According to DFT (PBEsol), the (10-10) surface of FeCo8Ni3 (P-31m) (11.1 Å film) has a density of states within about 0.2 eV of the Fermi level of 1.173 states/eV per atom, a spin polarisation near the Fermi level of -70.16 % and a largest spin moment on one atom of 2.449 μB.
According to r2SCAN meta-GGA, LuFe₂Si₂ (#139) has a density of states within about 0.2 eV of the Fermi level of 0.848 states/eV per atom.
At the HSE06 hybrid DFT level, the ZrNi₂Al₅ (100) surface (#139) (6.0 Å slab) shows a density of states within about 0.2 eV of the Fermi level of 0.276 states/eV per atom.
At the r2SCAN meta-GGA level, the YFe₄Ge₂ (100) surface (#136) (10.7 Å slab) shows a density of states within about 0.2 eV of the Fermi level of 0.776 states/eV per atom, a spin polarisation near the Fermi level of -17.64 % and a largest spin moment on one atom of 2.649 μB.
At the DFT-LDA level, the TiTaNbIr (110) surface (#216) (11.2 Å slab) shows a density of states within about 0.2 eV of the Fermi level of 0.979 states/eV per atom.
At the DFT (PBEsol) level, the (10-10) surface of V3Mo2Cr4 (P-3m1) (14.4 Å film) shows a density of states within about 0.2 eV of the Fermi level of 0.815 states/eV per atom.
According to DFT (PBEsol), the TaNb₂Ge₆ (001) surface (#21) (20.2 Å slab) has a density of states within about 0.2 eV of the Fermi level of 0.568 states/eV per atom.
According to HSE06 hybrid DFT, the CaRh₂Ge₂ (100) surface (#139) (8.2 Å slab) has a density of states within about 0.2 eV of the Fermi level of 0.299 states/eV per atom.
According to HSE06 hybrid DFT, the U₂Ni₂Sn (100) surface (#127) (6.7 Å slab) has a density of states within about 0.2 eV of the Fermi level of 0.315 states/eV per atom, a spin polarisation near the Fermi level of 14.59 % and a largest spin moment on one atom of 1.545 μB.
According to HISS, the In₈Al (100) surface (#139) (15.2 Å slab) (remark: doubtful) has a density of states within about 0.2 eV of the Fermi level of 0.404 states/eV per atom.
At the HSEsol level, the (101) surface of Ta2VMo3 (P4/mmm) (9.0 Å film) shows a density of states within about 0.2 eV of the Fermi level of 0.639 states/eV per atom.
At the r2SCAN meta-GGA level, the Mn₃Pt (311) surface (#221) (6.5 Å slab) shows a density of states within about 0.2 eV of the Fermi level of 0.559 states/eV per atom, a spin polarisation near the Fermi level of -35.22 % and a largest spin moment on one atom of 4.373 μB.
At the r²SCAN+rVV10 level, the Ni₃Sb₂As₂ (010) surface (#14) (6.4 Å slab) shows a density of states within about 0.2 eV of the Fermi level of 0.942 states/eV per atom.
According to r²SCAN+rVV10, elpasolite Rb₂NaNiF₆ (remark: doubtful: the run may have ended in a false, metastable or unconverged electronic or spin state) has a density of states within about 0.2 eV of the Fermi level of 0.896 states/eV per atom, a spin polarisation near the Fermi level of -76.70 % and a largest spin moment on one atom of 2.183 μB.
According to DFT (PBEsol), the CoPtCu₂ (110) surface (#99) (7.5 Å slab) has a density of states within about 0.2 eV of the Fermi level of 0.963 states/eV per atom, a spin polarisation near the Fermi level of -59.09 % and a largest spin moment on one atom of 1.914 μB.
According to r²SCAN+SOC, the AuCu₂SiS₄ (100) surface (#121) (8.0 Å slab) has a density of states within about 0.2 eV of the Fermi level of 0.580 states/eV per atom.
According to DFT (PBEsol), the (11-20) surface of PdNi3GeSi (P3m1) (4.0 Å film) has a density of states within about 0.2 eV of the Fermi level of 0.968 states/eV per atom.
According to DFT (PBEsol), RhCo8 (I4/mmm) has a density of states within about 0.2 eV of the Fermi level of 1.189 states/eV per atom, a spin polarisation near the Fermi level of -56.34 %, a shear modulus (Hill average) of 115.9 GPa, a Young's modulus (Hill average) of 299.3 GPa, an elastic constant C11 of 429.8 GPa and an elastic constant C12 of 102.7 GPa.
At the r²SCAN+rVV10 level, Ta₃Nb₂Fe (#65) shows a density of states within about 0.2 eV of the Fermi level of 1.022 states/eV per atom, a spin polarisation near the Fermi level of 9.25 % and a largest spin moment on one atom of 1.859 μB.
At the HSE06 hybrid DFT level, the (110) surface of MgIrCoAl (F-43m) (16.8 Å film) shows a density of states within about 0.2 eV of the Fermi level of 0.333 states/eV per atom, a spin polarisation near the Fermi level of -19.31 % and a largest spin moment on one atom of 1.864 μB.
According to r2SCAN meta-GGA, the RuRhAl₂ (110) surface (#225) (6.3 Å slab) (remark: doubtful) has a density of states within about 0.2 eV of the Fermi level of 0.558 states/eV per atom.
At the DFT (PBEsol) level, the Sn₂AsTe (112̄0) surface (#166) (4.2 Å slab) shows a density of states within about 0.2 eV of the Fermi level of 0.289 states/eV per atom.
At the r2SCAN meta-GGA level, the Hf₂ZrNbN₃ (112̄0) surface (#160) (7.9 Å slab) shows a density of states within about 0.2 eV of the Fermi level of 0.509 states/eV per atom.
At the AM05 level, the NiCu₈ (001) surface (#139) (5.3 Å slab) (remark: doubtful) shows a density of states within about 0.2 eV of the Fermi level of 0.418 states/eV per atom.
At the DFT (PBEsol) level, a (100) film of Fe7Ni3 (about 13 Å thick ({110} on the underlying cubic axes)) shows a density of states within about 0.2 eV of the Fermi level of 1.175 states/eV per atom, a spin polarisation near the Fermi level of -31.60 % and a largest spin moment on one atom of 2.909 μB.
According to HSE06 hybrid DFT, the FeCoNi (001) surface (#62) (14.9 Å slab) has a density of states within about 0.2 eV of the Fermi level of 0.261 states/eV per atom, a spin polarisation near the Fermi level of -24.01 % and a largest spin moment on one atom of 3.410 μB.
According to HSE06 hybrid DFT, LaNi₂Ga (#166) has a density of states within about 0.2 eV of the Fermi level of 0.574 states/eV per atom and a mean Fermi velocity of 5.093 10⁵ m/s.
At the r2SCAN meta-GGA level, the ZrNb₂C₂ (100) surface (#71) (8.1 Å slab) shows a density of states within about 0.2 eV of the Fermi level of 0.558 states/eV per atom.
At the r2SCAN meta-GGA level, Cu₅Ge (#65) shows a density of states within about 0.2 eV of the Fermi level of 0.293 states/eV per atom.
According to r²SCAN+SOC, the Pt₃B₂ (101̄0) surface (#167) (3.4 Å slab) has a density of states within about 0.2 eV of the Fermi level of 0.297 states/eV per atom.
At the BEEF-vdW level, MgTi₄N₅ (#71) shows a density of states within about 0.2 eV of the Fermi level of 0.334 states/eV per atom.
According to TM, IrNiSi (P4/nmm) has a density of states within about 0.2 eV of the Fermi level of 0.791 states/eV per atom.